Computed values

Calculations on the etch step (*Si)Si(OH)3 + H2O(g) → *SiH + Si(OH)4(g) (H2O breaking the last Si-Si back bond; once the site has reacted with 2 H2O) on Si(110) surface with each topmost Si atom bonded to one H atom (1.25 nm² surface cell) with r2SCAN+rVV10 (remark: may include the relief of strain in an etched pit) yield a product Si-H bond length (new bond) of 1.49 Å.